DFT results

- (0 0 1) alpha-PbCl2 surface, t_film = 10.0 Å: HSE06 surface energy 0.3 J/m2
- ilmenite-type MgGeO3 (R-3), (10-11) surface, 8.2 Å film: MACE-MPA-0 (machine-learned potential) surface energy 1.5 J/m2
- (1 0 0) KIO2F2 surface (Pca21), t_film = 4.1 Å: HSE06 surface energy 0.2 J/m2
- (10-10) intermetallic MgCu2 surface (P63/mmc), t_film = 4.3 Å: HISS (remark: doubtful: it includes the strain energy of another functional's geometry) surface energy 1.2 J/m2
- RbAgInCl6 (C2), (100) surface, 13.8 Å film: LDA (remark: doubtful: it includes the strain energy of another functional's geometry) surface energy 0.2 J/m2
- MnTiVS4 (manganese titanium vanadium sulfide) (Cm), (0 1 0) surface plane, t_film = 6.5 Å: PBEsol (remark: doubtful) surface energy 0.9 J/m2
- (1 0 1) intermetallic Sc2HfIn3 surface (P4/mmm), t_film = 9.2 Å: HSE06 (remark: doubtful: it includes the strain energy of another functional's geometry) surface energy 1.3 J/m2
- TaV2Ge6 (C222), (001) surface, 6.6 Å film: MACE-MPA-0 (machine-learned potential) surface energy 1.2 J/m2
- (10-10) intermetallic Ti2Ni3Cu3 surface (R32), t_film = 7.8 Å: PBEsol surface energy 2.3 J/m2
- (1 1 0) ordered MgS0.5Se0.5 surface (I-42d), t_film = 8.2 Å: rSCAN (remark: doubtful: it includes the strain energy of another functional's geometry) surface energy 0.6 J/m2
- (0 1 0) ordered Cd0.25Zn0.75S surface (Cm), t_film = 3.9 Å: r²SCAN+SOC (remark: doubtful: it includes the strain energy of another functional's geometry) surface energy 0.4 J/m2
- (10-10) intermetallic TiPdAl surface (P63/mmc), t_film = 15.4 Å: r²SCAN surface energy 2.1 J/m2
- (1 0 1) intermetallic Sc5IrPt4 surface (P4/mmm), t_film = 12.8 Å: r²SCAN+SOC (remark: doubtful: it includes the strain energy of another functional's geometry) surface energy 2.0 J/m2
- Zr2AlSi2 (zirconium aluminum silicide) (C2/c), (0 1 0) surface plane, t_film = 7.8 Å: PET-OMAD-S (machine-learned potential) surface energy 1.7 J/m2
- (0 1 0) intermetallic Sc2CuGa2 surface (C2/m), t_film = 6.2 Å: PBEsol surface energy 1.7 J/m2
- CoPdSi (cobalt palladium silicide) (P4/nmm), (1 0 0) surface plane, t_film = 7.0 Å: r²SCAN surface energy 2.1 J/m2
- SrCaMgAsSb (Cmc21), (100) surface, 9.0 Å film: PET-MAD-S 1.6 (machine-learned potential) surface energy 0.9 J/m2
- Fe5C2 (C2/c), (001) surface, 9.7 Å film: PBEsol surface energy 3.1 J/m2
- (1 1 0) intermetallic WPd8 surface (I4/mmm), t_film = 11.6 Å: PET-OMat-S (machine-learned potential) surface energy 1.4 J/m2
- (0 0 1) intermetallic BaPtAl2 surface (Cmcm), t_film = 3.7 Å: HSE12s (remark: doubtful: it includes the strain energy of another functional's geometry) surface energy 1.1 J/m2
- SrGaAlSe4 (strontium gallium aluminum selenide) (P4/nbm), (1 0 0) surface plane, t_film = 7.7 Å: PET-OMat-S (machine-learned potential) surface energy 0.2 J/m2
- (1 1 0) intermetallic Fe3Co2Ni3 surface (P4mm), t_film = 8.6 Å: PBEsol surface energy 2.7 J/m2
- Cd3Zn2Te5 (Cm), (010) surface, 6.7 Å film: r²SCAN surface energy 0.3 J/m2
- (11-20) Ti2CSb surface (R-3m), t_film = 9.6 Å: SCAN+rVV10 (remark: doubtful: it includes the strain energy of another functional's geometry) surface energy 2.0 J/m2
- MgNi2Al (Fm-3m), (110) surface, 6.2 Å film: HSE06 (remark: doubtful: it includes the strain energy of another functional's geometry) surface energy 1.5 J/m2
- Cd2ZnS2Te (P3m1), (11-20) surface, 6.2 Å film: PET-OMAD-S+D3(BJ) (machine-learned potential) surface energy 0.5 J/m2
- Cd5HgTe6 (cadmium mercury telluride) (C2), (1 0 0) surface plane, t_film = 6.9 Å: MACE-MPA-0 (machine-learned potential) surface energy 0.2 J/m2
- (1 0 1) intermetallic Rh2Pt3 surface (I4/mmm), t_film = 8.1 Å: PBEsol surface energy 2.5 J/m2
- NdRh2Ge2 (neodymium rhodium germanide) (I4/mmm), (1 0 0) surface plane, t_film = 4.1 Å: r²SCAN (remark: doubtful: it includes the strain energy of another functional's geometry) surface energy 1.5 J/m2
- Ag2SnSe3 (Cmc21), (010) surface, 7.3 Å film: HSE06 surface energy 0.1 J/m2
- (10-10) intermetallic Y3CuGa2Al3 surface (P-62m), t_film = 12.0 Å: r²SCAN+rVV10 surface energy 1.5 J/m2
- Ba3In2Ge2 (barium indium germanide) (Immm), (1 0 0) surface plane, t_film = 8.9 Å: WC (remark: doubtful: it includes the strain energy of another functional's geometry) surface energy 0.8 J/m2